Computed values

We ran BEEF-vdW on rev-vdW-DF2 geometries on an ordered monolayer of the thiol C6H6S (R-SH → RS* + ½ H2, R = phenyl) on unmodified copper (111) (4.55 molecules per nm², 2 per cell) (remark: not checked against measurements) and found that its work function of the unfunctionalized surface is 4.99 eV.